Formula  Case  Theory  Remark  Result
vapor-phase conversion of MoO2Cl2 and SiCl3 into MoO2Cl and SiCl4 by an abstraction mechanism  -  r2SCAN-D4//ωB97X-D3(BJ)  the same calculation in ωB97M-V missed its lab check on transition metals' reaction enthalpies  reaction enthalpy at 298 K -14.6 kJ/mol
oxidative addition MoCl4(g) + H2O(g) → MoH(OH)Cl4(g)  -  ωB97M-V//ωB97X-D3(BJ)  this method missed its lab check on transition metals' reaction enthalpies  reaction enthalpy at 298 K 135.4 kJ/mol; Gibbs energy of reaction at 100 °C and 1 bar 195.2 kJ/mol; Gibbs energy of reaction at 200 °C and 1 bar 210.9 kJ/mol; Gibbs energy of reaction at 300 °C and 1 bar 226.4 kJ/mol; Gibbs energy of reaction at 400 °C and 1 bar 241.6 kJ/mol
the gas-phase oxidative addition IrCl3 + HCl → IrHCl4  -  ωB97M-V//ωB97X-D3(BJ)  this method missed its lab check on transition metals' reaction enthalpies; strong spin-orbit coupling is left out  reaction enthalpy at 298 K -8.3 kJ/mol; Gibbs energy of reaction at 100 °C and 1 bar 47.7 kJ/mol; Gibbs energy of reaction at 200 °C and 1 bar 62.6 kJ/mol; Gibbs energy of reaction at 300 °C and 1 bar 77.3 kJ/mol; Gibbs energy of reaction at 400 °C and 1 bar 91.9 kJ/mol
gas-phase reaction HfCpCl3 + Si(NH2)4 → Hf(NH2)Cl3 + Si(NH2)3(cyclo[CHCHCHCHCH])  second reactant: a molecular model of an amino group; surface modeled: silicon nitride  PBE0-D3(BJ)//ωB97X-D3(BJ)  not checked against measurements  reaction enthalpy at 298 K 139.1 kJ/mol
the gas-phase reaction Al(CH3CH(CH2)CH3)3 → Al(CH3CH(CH2)CH3)2(CH3CHCH2) + CH3  -  ωB97M-V//PBE0-D3(BJ)  not checked against measurements  reaction enthalpy at 298 K 323.2 kJ/mol
the gas-phase reaction Ru(EtCp)2 + NH3 → Ru(EtCp)(NH2) + EtCpH  -  ωB97M-V//PBE0-D3(BJ)  not checked against measurements  reaction enthalpy at 298 K 299.2 kJ/mol; Gibbs energy of reaction at 298 K and 1 bar 280 kJ/mol; Gibbs energy of reaction at 500 K and 1 bar 266 kJ/mol; Gibbs energy of reaction at 700 K and 1 bar 252 kJ/mol
gas-phase reaction CHCCHCO → CHCCH + CO  -  PBE0-D3(BJ)  not checked against measurements  reaction enthalpy at 298 K 241.1 kJ/mol; reaction entropy at 298 K and 1 bar 190 J/(mol K)
the gas-phase protolysis Al(CH3)2Cl + CH3OH → Al(CH3O)(CH3)2 + HCl  -  r2SCAN-D4//ωB97X-D3(BJ)  -  reaction enthalpy at 298 K 28.7 kJ/mol
the gas-phase reaction TaF5 → TaF4 + F  -  r2SCAN+rVV10//PBE0-D3(BJ)  -  reaction enthalpy at 298 K 587.8 kJ/mol
gas-phase reaction MoOF4 + Si(OH)2(OSiH3)2 → MoO(OSi(OH)(OSiH3)2)F3 + HF  second reactant: a molecular model of a geminal silanol; surface modeled: silica  PBE0-D3(BJ)//ωB97X-D3(BJ)  not checked against measurements; the new group bends back onto the metal, which a surface may not allow  reaction enthalpy at 298 K -11.2 kJ/mol
homogeneous gas-phase silylation step BCl3 + SiH2Cl2 → BCl2SiHCl2 + HCl  -  ωB97M-V//ωB97X-D3(BJ)  not checked against measurements  reaction enthalpy at 298 K 92.7 kJ/mol; Gibbs energy of reaction at 100 °C and 1 bar 91.0 kJ/mol; Gibbs energy of reaction at 200 °C and 1 bar 91.2 kJ/mol; Gibbs energy of reaction at 300 °C and 1 bar 91.3 kJ/mol; Gibbs energy of reaction at 400 °C and 1 bar 91.5 kJ/mol
gas-phase reaction GaEtCl2 → GaHCl2 + C2H4  -  r2SCAN-D4//PBE0-D3(BJ)  not checked against measurements  reaction enthalpy at 298 K 131.8 kJ/mol
gas-phase reaction Fe(iPr-amd)2 + NH3 → Fe(NH2)(iPr-amd) + HiPr-amd  iPr-amd: N,N'-diisopropylacetamidinato  PBE0-D3(BJ)  not checked against measurements  reaction enthalpy at 298 K 85.9 kJ/mol; reaction entropy at 298 K and 1 bar 72 J/(mol K)
gas-phase reaction Cu(hfac) + H2O → Cu(OH) + Hhfac  hfac: hexafluoroacetylacetonato  PBE0-D3(BJ)  not checked against measurements  reaction enthalpy at 298 K 130.7 kJ/mol; reaction entropy at 298 K and 1 bar 28 J/(mol K)
the gas-phase reaction CH3CH(CH3)NCHCHNC(CH2)CH3 → CH3C(CH2)NCHCHNC(CH3)CH3 + H  -  r2SCAN-D4//PBE0-D3(BJ)  not checked against measurements  reaction enthalpy at 298 K 285.4 kJ/mol
gas-phase reaction Ca(OEt)2 → Ca(OH)(OEt) + C2H4  -  ωB97M-V//PBE0-D3(BJ)  not checked against measurements  reaction enthalpy at 298 K 54.5 kJ/mol; Gibbs energy of reaction at 298 K and 1 bar 12 kJ/mol; Gibbs energy of reaction at 500 K and 1 bar -20 kJ/mol; Gibbs energy of reaction at 700 K and 1 bar -51 kJ/mol
the gas-phase oxidative addition IrCl(CO)2 + SiH2Cl2 → IrH(SiHCl2)Cl(CO)2  -  PBE0-D3(BJ)//ωB97X-D3(BJ)  the same calculation in ωB97M-V missed its lab check on transition metals' reaction enthalpies  reaction enthalpy at 298 K -126.6 kJ/mol
gas-phase reaction CH3NNH → CH3NN + H  -  optB88-vdW//PBE0-D3(BJ)  not checked against measurements  reaction enthalpy at 298 K 265.7 kJ/mol
gas-phase reaction HfCl3(OiPr) → HfCl3(OH) + propene  -  PBE0-D3(BJ)  not checked against measurements  reaction enthalpy at 298 K 87.1 kJ/mol; reaction entropy at 298 K and 1 bar 169 J/(mol K)
gas-phase ligand exchange Ir(acac)(cod) + AlH3 → IrH(cod) + AlH2(acac)  acac: acetylacetonate, cod: 1,5-cyclooctadiene  PBE0-D3(BJ)//ωB97X-D3(BJ)  not checked against measurements  reaction enthalpy at 298 K -66.4 kJ/mol
homogeneous gas-phase silylation step Ta(CH3)3Cl2 + SiH4 → Ta(SiH3)(CH3)3Cl + HCl  -  ωB97M-V//ωB97X-D3(BJ)  not checked against measurements  reaction enthalpy at 298 K 177.2 kJ/mol; Gibbs energy of reaction at 100 °C and 1 bar 174.6 kJ/mol; Gibbs energy of reaction at 200 °C and 1 bar 172.8 kJ/mol; Gibbs energy of reaction at 300 °C and 1 bar 170.5 kJ/mol; Gibbs energy of reaction at 400 °C and 1 bar 168.0 kJ/mol
oxidative addition Pt(CH3)2(g) + H2O(g) → PtH(CH3)2(OH)(g)  -  ωB97M-V//ωB97X-D3(BJ)  this method missed its lab check on transition metals' reaction enthalpies  reaction enthalpy at 298 K 6.6 kJ/mol; Gibbs energy of reaction at 100 °C and 1 bar 59.0 kJ/mol; Gibbs energy of reaction at 200 °C and 1 bar 73.2 kJ/mol; Gibbs energy of reaction at 300 °C and 1 bar 87.2 kJ/mol; Gibbs energy of reaction at 400 °C and 1 bar 101.1 kJ/mol
gas-phase oxidative addition of CH3OH to Ir(acac)(CO)2 to give IrH(CH3O)(acac)(CO)2  acac: acetylacetonate  r2SCAN-D4//ωB97X-D3(BJ)  the same calculation in ωB97M-V missed its lab check on transition metals' reaction enthalpies  reaction enthalpy at 298 K 18.4 kJ/mol
gas-phase reaction Al(CH3O)Cl2 → AlCl2 + CH3O  -  PBE0-D3(BJ)  not checked against measurements  reaction enthalpy at 298 K 438.6 kJ/mol; reaction entropy at 298 K and 1 bar 160 J/(mol K)
gas-phase reaction Si(OCH3)3(CH2CH2CH3) + SiF(OSiH3)3 → SiF(OCH3)2(CH2CH2CH3) + Si(OCH3)(OSiH3)3  second reactant: a molecular model of a fluoride; surface modeled: silica  ωB97M-V//ωB97X-D3(BJ)  not checked against measurements  reaction enthalpy at 298 K -9.3 kJ/mol; Gibbs energy of reaction at 100 °C and 1 bar -16.8 kJ/mol; Gibbs energy of reaction at 200 °C and 1 bar -18.2 kJ/mol; Gibbs energy of reaction at 300 °C and 1 bar -19.5 kJ/mol; Gibbs energy of reaction at 400 °C and 1 bar -20.7 kJ/mol
gas-phase reaction WF6 + cyclo[NHSiH2NHSiH2] → W(NHSiH2NHSiH2F)F5  second reactant: a molecular model of a silazane ring of two Si; surface modeled: silicon nitride  ωB97M-V//ωB97X-D3(BJ)  not checked against measurements; a structure keeps a stray imaginary mode  reaction enthalpy at 298 K -135.1 kJ/mol; Gibbs energy of reaction at 100 °C and 1 bar -85.3 kJ/mol; Gibbs energy of reaction at 200 °C and 1 bar -70.4 kJ/mol; Gibbs energy of reaction at 300 °C and 1 bar -55.4 kJ/mol; Gibbs energy of reaction at 400 °C and 1 bar -40.4 kJ/mol
gas-phase reaction SiCl(CH3)3 + Si(CH3)(OSiH3)3 → Si(CH3)4 + SiCl(OSiH3)3  second reactant: a molecular model of a methyl; surface modeled: a low-k organosilicate  ωB97M-V//ωB97X-D3(BJ)  not checked against measurements  reaction enthalpy at 298 K 23.0 kJ/mol; Gibbs energy of reaction at 100 °C and 1 bar 19.4 kJ/mol; Gibbs energy of reaction at 200 °C and 1 bar 19.2 kJ/mol; Gibbs energy of reaction at 300 °C and 1 bar 19.1 kJ/mol; Gibbs energy of reaction at 400 °C and 1 bar 19.2 kJ/mol
the gas-phase reaction RuH2(PF3)4 → RuH2(PF3)3 + PF3  -  r2SCAN-D4//PBE0-D3(BJ)  the same calculation in ωB97M-V missed its lab check  reaction enthalpy at 298 K 192.8 kJ/mol
the gas-phase reaction SiI4 → SiI3 + I  -  ωB97M(2)//PBE0-D3(BJ)  -  reaction enthalpy at 298 K 275.0 kJ/mol
insertion channel of the gas-phase SiH2 + CuCl reaction leading to Cu(SiH2Cl)  -  r2SCAN-D4//ωB97X-D3(BJ)  the same calculation in ωB97M-V missed its lab check on transition metals' reaction enthalpies  reaction enthalpy at 298 K -288.7 kJ/mol
the gas-phase reaction RuCpEt(CO)2 + HF → RuEtF(CO)2 + CpH  -  CCSD(T)//PBE0-D3(BJ)  not checked against measurements  reaction enthalpy at 298 K 170.8 kJ/mol
gas-phase reaction BBr3 → BBr2 + Br  -  rev-vdW-DF2//PBE0-D3(BJ)  not checked against measurements  reaction enthalpy at 298 K 404.0 kJ/mol